Calculated properties

Compound & Space group & System & Functional & Remark & Result \\
\hline
NdGaGe2O7 & P21/c & - & r2SCAN & - & K0 146 GPa \\
Mg10VO12 & C2 & - & r2SCAN+U & - & volume 9.6 Å³ per atom \\
Zr4Se7S & P3m1 & - & HSE06 & - & theoretical lowest direct bandgap 1.23 eV; theoretical energy gap including spin-orbit interaction 0.88 eV \\
lead chloroiodide & Pnma & - & r2SCAN+rVV10 & - & net spin moment 0.00 μB/atom \\
Ti6NiPd & Pm-3 & neutral nickel monovacancy (V_Ni), nickel chemical potential at its upper limit & r2SCAN & - & defect formation enthalpy ΔHf 3.34 eV \\
Fe3C & P6322 & (10-11) surface & r2SCAN & - & N2 adsorption energy ΔE_ads in the molecular state from r2SCAN -0.76 eV \\
RbW2O5(001) surface & Pnma & - & r2SCAN & - & electron work function 2.35 eV \\
Li3Ba3Sm2ScO9(110) surface & C2221 & - & r2SCAN+rVV10 & 4f levels left out & semilocal IP 3.89 eV; electron affinity Eea calculated with a semilocal XC functional 0.52 eV \\
spinel cobalt(II) chromite(100) surface & Fd-3m & - & r2SCAN & - & electron work function 4.29 eV \\
Ti2Ir3Zn(100) surface & C2/m & - & PBEsol & - & surface energy 2.53 J m-2 \\
ZrSn2 & Fddd & - & HSE06 & - & volume 22.5 Å³ per atom \\
Ti2Au2C & P-3m1 & (0001) surface, slab: large & r2SCAN & - & r²SCAN ΔE_ads(F) 0.04 eV \\
AlTi3N4 & Pm-3m & - & r2SCAN & - & shear elastic modulus 200 GPa; modulus of elasticity in tension 487 GPa \\
MnRhPo & F-43m & - & r2SCAN & - & mass per unit volume 9.71 g/cm3; energy relative to competing phases 101 meV/atom; cohesive energy 3.86 eV per atom; density of states at the Fermi level 0.39 per eV per atom \\
calcium wolframate(010) surface & P2/c & - & r2SCAN & - & IP 7.73 eV \\
Au7Zn(114) surface & I4/mmm & - & r2SCAN & - & surface energy 0.89 J m-2 \\